First-principles data

At the MACE-MPA-0 (machine-learned potential) level, Ca substituting for Li in LiO8 (P-1) (1 in 4) (remark: doubtful: it includes the strain energy of another functional's geometry) shows a substitution energy of -2.39 eV. According to WC, a Bi dopant on a Ge site in ordered Y2Si0.5Ge0.5S (I-4m2, no. 119) (1/4 substitution) (remark: doubtful: it includes the strain energy of another functional's geometry) has a substitution energy of 0.47 eV. According to PBEsol, a Cd dopant on an In site in MgLaAgIn (F-43m, no. 216) (1/8 substitution) has a substitution energy of 0.16 eV. At the r2SCAN+SOC level, a Hf dopant on a Zr site (next to 2 In and 10 Zr) in Zr5In (P-62m, no. 189) (1/30 substitution) (remark: doubtful: it includes the strain energy of another functional's geometry) shows a substitution energy of 0.08 eV. According to PBEsol, P substituting for Se (site 7 of 8) in HfZrSn2Se8 (P3m1) (1 in 32) (remark: doubtful: it includes the strain energy of another functional's geometry) has a substitution energy of 1.83 eV. At the SevenNet-0+D3(BJ) (machine-learned potential) level, S substituting for F (3-fold site) in KCd2F5 (Immm) (1 in 20) shows a substitution energy of 3.90 eV. At the SCAN+rVV10 level, a Nb dopant on a Ti site in Cs2Ag2TiS4 (P42/mcm, no. 132) (1/4 substitution) (remark: doubtful: it includes the strain energy of another functional's geometry) shows a substitution energy of 2.19 eV. According to SCAN+rVV10, a Pb dopant on an Au site (site 4 of 4) in Ba2Au5As3 (C222, no. 21) (1/15 substitution) (remark: doubtful: it includes the strain energy of another functional's geometry) has a substitution energy of 0.55 eV. According to PET-OMat-S (machine-learned potential), a Si dopant on a vanadium site in CsCl-type VRu (1/16 substitution) has a substitution energy of -1.83 eV. At the LDA level, Fe substituting for Pt in PtTe2 (P-3m1) (1 in 9) (remark: doubtful: it includes the strain energy of another functional's geometry) shows a substitution energy of 0.54 eV. According to HSE06+D3(BJ), an Al dopant on a Si site (site 1 of 2) in orthorhombic silicon diarsenide (1/16 substitution) has a substitution energy of 0.23 eV. According to rVV10, a Sc dopant on a Ti site in ZrTiSnS6 (P3m1, no. 156) (1/4 substitution) has a substitution energy of -0.71 eV.